Computed values

When Hf4S7Te (Pm) is calculated with rVV10, the lowest optical phonon at the zone centre (negative if imaginary) is 20.97 cm⁻¹.

When ordered CdS$_{0.2}$Se$_{0.8}$ (R3m, No. 160) is calculated with PET-OMat-S (machine-learned potential), the lowest optical phonon at the zone centre (negative if imaginary) is 24.83 cm⁻¹.

When Ca$_{4}$Si$_{2}$Se$_{7}$S (Pm, No. 6) (+1.6% (100) biaxial strain, out-of-plane dimension fixed) is calculated with GGA-PBEsol, the lowest optical phonon at the zone centre (negative if imaginary) is 18.86 cm⁻¹, the mean electronic relative permittivity is 6.136 and the long-wavelength refractive index (mean over directions) is 2.477.

When fluorite-type PtSn2 (Fm-3m) (-1% biaxial strain in the (111) plane) is calculated with r²SCAN, the lowest optical phonon at the zone centre (negative if imaginary) is 123.6 cm⁻¹.

We ran r²SCAN on RbKBi$_{2}$F$_{8}$ (C2/m, No. 12) and found that its lowest optical phonon at the zone centre (negative if imaginary) is 40.38 cm⁻¹, its mean electronic relative permittivity is 2.563 and its long-wavelength refractive index (mean over directions) is 1.601.

We ran rVV10 on Hg$_{3}$Ga$_{3}$S$_{3}$Te$_{2}$Se (P31m, No. 157) and found that its lowest optical phonon at the zone centre (negative if imaginary) is -51.72 cm⁻¹.

When Cr$_{2}$MoFe (Fm$\bar{3}$m, No. 225) is calculated with MACE-MPA-0 (machine-learned potential) (remark: not the ground state), the lowest optical phonon at the zone centre (negative if imaginary) is 168.2 cm⁻¹.

We ran PET-OMAD-S (machine-learned potential) on SrCaCu$_{2}$Ga$_{2}$ (P$\bar{3}$m1, No. 164) and found that its lowest optical phonon at the zone centre (negative if imaginary) is 78.99 cm⁻¹.

When Na$_{2}$MgSiS$_{4}$ (I$\bar{4}$2m, No. 121) is calculated with LDA+SOC, the lowest optical phonon at the zone centre (negative if imaginary) is 86.61 cm⁻¹.

When MgInZr$_{8}$Ag$_{2}$ (I4/mmm, No. 139) is calculated with MACE-MPA-0 (machine-learned potential), the lowest optical phonon at the zone centre (negative if imaginary) is 63.45 cm⁻¹.

When HfZr2Rh6Ga3 (Immm) is calculated with SevenNet-0 (machine-learned potential), the lowest optical phonon at the zone centre (negative if imaginary) is 60.80 cm⁻¹.

When LiIrTe2 (P63/mmc) is calculated with vdW-DF3-opt2, the lowest optical phonon at the zone centre (negative if imaginary) is -33.74 cm⁻¹.